## bare θ-TaN(0001), Ta termination, ordered monolayer of the carboxylic acid C9H18O2 (R-COOH → RCOO* + ½ H2, R = octyl), 4.48 molecules per square nanometre, with 1 in the computational cell
BEEF-vdW on rev-vdW-DF2 geometries results
remark: not checked against measurements
work function of the surface without the monolayer: 5.26 eV

## MoN (Pnma, No. 62), argon trapped by the nitrogen vacancy, Ar with 6 Mo and 8 N neighbors
PBEsol on rescaled r²SCAN geometries results
remark: not checked against measurements; the small cell strains the interstitial, raising its energy
E_b of interstitial Ar to the vacancy (no ZPE, E_b > 0 for attraction): 4.03 eV
trapping energy of interstitial argon at the vacancy (positive if trapping is favourable, including r2SCAN zero-point energy): 4.02 eV

## Mo (Im-3m), ordered alloy with In on 1 of 16 Mo sites, neutral Mo15In cell of symmetry Pm-3m, in tension along [100], other stresses relaxed
r2SCAN results
volumetric strain at a tensile strain of 1%: 0.4 %
volumetric strain at a tensile strain of 2.5%: 1.1 %
volumetric strain at a tensile strain of 5%: 2.1 %
volumetric strain at a tensile strain of 7.5%: 3.1 %
volumetric strain at a tensile strain of 10%: 3.9 %
volumetric strain at a tensile strain of 11.2%: 4.1 %

## Al(N(CH3)2)Cp adsorbed on Al/Cu-terminated η2-CuAl(001) (axes b < c < a)
optB88-vdW//rev-vdW-DF2 results
remark: the same calculation in rev-vdW-DF2 missed its lab check
formation energy relative to Al(s), CH4(g), NH3(g) and H2(g): 5.23 eV

## the reaction Co(Me-amd)2* → Co(CH3NC(CH3)NCH2)(Me-amd)* + H* on Co/Si-terminated CoSi(100) precovered with 20.5 Co per nm², 1.56 nm² cell, Me-amd: N,N'-dimethylacetamidinate
harmonic transition-state theory on RPBE//rev-vdW-DF2 results
remark: may include the slab's own magnetism; may be too fast, as any rise to the separated fragments isn't counted
lg(k_fwd/s⁻¹) at 200 °C: 2.3
lg(k_fwd/s⁻¹) at 300 °C: 4.1
lg(k_fwd/s⁻¹) at 400 °C: 5.3
log10 of the fraction of gas-phase collisions with the surface that lead to reaction at 300 °C: 0.0

## rhombohedral LaAlO3 (R-3c), Cr migration by the interstitial mechanism, path: the lowest for long-range travel, charge +2
r2SCAN results
remark: not checked against measurements
migration barrier: 2.04 eV

## reaction Ru(CH2CHCHCH2)(PhEt)* → Ru(CH2CHCHCH2)* + PhEt* on Ru(0001) precovered with 3.8 NH per nm², 1.59 nm² cell, PhEt: ethylbenzene
harmonic transition-state theory on rev-vdW-DF2 results
remark: this method missed its lab check on clean surfaces' barriers; a bond is so stretched that an adsorbate may be little more than its pieces; may be too fast, as any rise to the separated fragments isn't counted
lg(k_fwd/s⁻¹) at 200 °C: 9.6
lg(k_fwd/s⁻¹) at 300 °C: 10.1
lg(k_fwd/s⁻¹) at 400 °C: 10.5

## Fe3 adsorbed on single-layer 1T-HfS2, lowest-lying isomer found, unreacted with the support
r²SCAN+rVV10 results
remark: this method missed its lab check; a much lower form may have been missed; rests on an intact structure that is metastable against reacting with the surface; the heaped form may be barely stable, or a saddle
detachment energy of one atom to an isolated adatom: -0.10 eV

## clean Si(111)-(2×2) with adatoms, reaction GaCH3(g) → GaCH3* (adsorption of a growth species), 1.54 nm² surface cell
r²SCAN+rVV10 results
remark: not checked against measurements; includes a rearrangement of the surface
adsorption energy E_ads (negative if bound): -2.38 eV

## α-quartz SiO2, K-Al pair (K_i–Al_Si), charge +1, spin 1/2, about C1 symmetry, nucleus: O with 1 Si at 1.63 Å, 1 Al at 1.75 Å and 1 K at 2.87 Å, 2.37 Å from the atom with the most spin
HSE06 results
remark: HSE06, which gave the structure, may spread the hole too far
PAW-sphere p spin population of the atom: 0.301 electrons

## Bi_2 cluster on the clean TaC(100) surface, lowest-lying isomer found, unreacted with the support
RPBE results
remark: the same calculation in r2SCAN+rVV10 missed its lab check
energy released per atom when isolated adatoms aggregate into the cluster (positive if exothermic): -0.15 eV
detachment energy of one atom to an isolated adatom: -0.29 eV
energy released per atom on forming the adsorbed cluster from free gas-phase atoms (positive if exothermic): 2.12 eV

## clean NiAl(110), C atom (bonded to 3 H and C) of intact adsorbed EtNH2, θ = 1.08 nm⁻²
r²SCAN ΔSCF on r²SCAN+rVV10 geometries results
remark: its lab check passed, but had no case like this; the hole is probably overscreened in this small cell; a charge-transfer final state, so the main line may lie higher
C 1s binding energy (referenced to the Fermi level, calibrated to one measured line): 286.26 eV